Q: What does transition-state theory on ωB97M-V//r2SCAN+rVV10 give for the etch step (*O)2(*S)SiF + H(g) → (*O)(*S)SiF• + *OH (H• breaking the Si-O back bond, from the O side; S in place of one of the site's O neighbours) on α-cristobalite SiO2(101) with 4.9 Q3 silanols per nm² (1.63 nm^2 surface supercell) (remark: r2SCAN+rVV10 missed its lab check on barriers; a lower path may exist; semilocal DFT tends to lower or remove radicals' barriers)?
A: The log10 of the reaction rate per free site (s⁻¹) from the gas at 1 Torr and 25 °C is -25.4, the log10 of the reaction rate per free site (s⁻¹) from the gas at 1 Torr and 250 °C is -12.2 and the log10 of the reaction rate per free site (s⁻¹) from the gas at 1 Torr and 600 °C is -5.3.

Q: What does transition-state theory on r2SCAN+rVV10 give for the etch step H2O2(g) → H2O (near the surface, with no covalent bond to it) + O (on the site's own Si and its neighbour Si), with the surface's Si-Si (the named bond) parted (the first reaction of H2O2 near the Si-Si dimer bond of (*O)(*Si)(*SiH)SiH; O inserted in one of its back bonds) on Si(100)-(2×1) passivated with one H per dimer atom (two per dimer) (1.18 nm^2 surface supercell) (remark: this method missed its lab check on barriers; another bond may react more easily)?
A: The log10 of the reaction rate per free site (s⁻¹) from the gas at 1 Torr and 25 °C is -0.8, the log10 of the reaction rate per free site (s⁻¹) from the gas at 1 Torr and 250 °C is 0.5, the log10 of the reaction rate per free site (s⁻¹) from the gas at 1 Torr and 600 °C is 1.4, the base-10 logarithm of the forward rate constant in s⁻¹ at 25 °C, with the adsorbed state as the initial state is 4.2, the base-10 logarithm of the forward rate constant in s⁻¹ at 250 °C, with the adsorbed state as the initial state is 7.6 and the base-10 logarithm of the forward rate constant in s⁻¹ at 600 °C, with the adsorbed state as the initial state is 9.5.

Task: estimate the transition-state theory on rev-vdW-DF2//r2SCAN+rVV10 result for the reaction SiHCl3(g) → SiHCl2* + Cl* (dissociative adsorption; SiHCl2 goes to the Ge adatom and Cl to the Ge rest atom) at an adatom and the nearest rest atom (bare Ge and bare Ge) on clean Ge(111)-2×2 adatom surface (periodic surface cell, 1.66 nm²) (remark: r2SCAN+rVV10 missed its lab check on barriers).
Answer: log10 of the reaction rate per free site in s⁻¹ from the gas at 1 Torr and 300 °C -5.9, log10 of the reaction rate per free site in s⁻¹ from the gas at 1 Torr and 400 °C -4.8, log10 of the reaction rate per free site in s⁻¹ from the gas at 1 Torr and 500 °C -3.9, base-10 logarithm of the rate constant (s⁻¹) at 300 °C, with the adsorbed state as the initial state 1.9, base-10 logarithm of the rate constant (s⁻¹) at 400 °C, with the adsorbed state as the initial state 3.4 and base-10 logarithm of the rate constant (s⁻¹) at 500 °C, with the adsorbed state as the initial state 4.6

Q: What does transition-state theory on r2SCAN+rVV10 give for the reaction AsH3(g) → AsH2* + H* (dissociative adsorption) at the two atoms of one dimer (bare Ge and bare Ge) on bare (2×1) surface of three epitaxial Ge layers on Si(001) (periodic surface cell, 2.36 nm²) (remark: this method missed its lab check on barriers)?
A: The log10 of the reaction rate per free site in s⁻¹ from the gas at 1 Torr and 400 °C is 2.5, the log10 of the reaction rate per free site in s⁻¹ from the gas at 1 Torr and 600 °C is 2.5, the log10 of the reaction rate per free site in s⁻¹ from the gas at 1 Torr and 800 °C is 2.6, the log10 of the reaction rate per free site in s⁻¹ from the gas at 1 Torr and 1000 °C is 2.7, the base-10 logarithm of the rate constant (s⁻¹) at 400 °C, with the adsorbed state as the initial state is 7.1 and the base-10 logarithm of the rate constant (s⁻¹) at 600 °C, with the adsorbed state as the initial state is 8.3.